First-principles data

gaseous ZnPh, name: phenylzinc by binary-encounter-Bethe (BEB) theory on G0W0 levels//ωB97X-D3(BJ) (remark: not checked against measurements) -> electron energy at the ionization cross section maximum 72 eV